DFT (r2SCAN) gives RbNiPuS3 (space group Cmcm, No. 63) a first-neighbor distance r(Ni–S) of 2.26 Å, a first-neighbor distance r(Pu–S) of 2.69 Å and a first-neighbor distance r(Rb–S) of 3.39 Å.

DFT (r2SCAN) predicts that CaCu2P2 (space group I4/mmm) has a R(450 nm) of 42 %, a R(550 nm) of 46 %, a R(633 nm) of 44 % and a R(650 nm) of 44 %.

DFT (r2SCAN) predicts that IrPt3Zn4 (space group P4/mmm) has a spectral extent of optical hyperbolicity of 0.00 eV and an average interband ε₂ between 800 and 2500 nm of 27.

DFT (r2SCAN) gives Ba6IrPtAg2 (space group R3, No. 146) a ΔHf of -0.32 eV per atom.

DFT (r2SCAN) predicts that SrIr3Si7 (space group R-3c, No. 167) has a Fermi-level density of states of 0.25 per eV per atom.

r2SCAN+rVV10 predicts that RbK2LaCl6 (space group R3, No. 146) has a V/N of 34.9 A^3/atom.

r2SCAN+U predicts that MgCrSF5 (space group P1, No. 1) has a ΔHf of -2.71 eV per atom.

DFT (r2SCAN) predicts that hexagonal Mo5Si3 has a product of resistivity and electron mean free path along the least favourable axis of 16.4 ×10⁻¹⁶ Ω m².

DFT (r2SCAN) predicts that Mn3V3Se8 (space group R-3m, No. 166) has a magnetic moment per atom of 1.43 μB per atom.

DFT (r2SCAN) predicts that Sc2Ir5GeB2 (space group P4/mbm, No. 127) has a L* value of 75, a CIE 1976 a* coordinate of -2, a yellowness (b*) of -1 and a CIE 1976 a,b chroma of 2.

r2SCAN + SOC predicts that K4Ge9O20 (space group I41/a, No. 88) has a VB spin splitting of 0.00 meV, a coefficient α of the SOC-induced valence-band spin splitting of 0.00 eV Å, a conduction-band spin splitting Δc of 0.00 meV and a coefficient α of the linear-in-k spin splitting in the conduction band of 0.00 eV Å.

r2SCAN+rVV10 predicts that Rb2Mo3As3 (space group P-6m2, No. 187) has an absorption cross section per unit volume of a small sphere in water from 400 to 700 nm of 10 μm²/μm³ and an absorption cross section per unit volume of a small sphere in water from 700 to 1350 nm of 2.8 μm²/μm³.

r2SCAN+rVV10 predicts that CsK2Br3 (space group P-3m1) has an ab-plane effective electron mass of 0.39 m_0 and an electron effective mass along the c axis of 0.40 m_0.

r2SCAN+U gives CrHfSnO6 (space group P-31c, No. 163) a valence band edge splitting ΔEv between spin channels of 0.51 eV and an opposite-spin conduction band edge above the CBM of 1.98 eV.

DFT (r2SCAN) predicts that MgCdS2 (space group C2/m, No. 12) has a single-crystal elastic constant C44 of 45.1 GPa, a single-crystal elastic constant C55 of 45.2 GPa, a single-crystal elastic constant C66 of 45.4 GPa, a single-crystal elastic constant C15 of -0.2 GPa, a single-crystal elastic constant C25 of 0.4 GPa and a single-crystal elastic constant C35 of -1.4 GPa.

r2SCAN+U gives Pu3O8 (space group Cmc21, No. 36) a first-neighbor distance r(Pu–O) of 1.85 Å.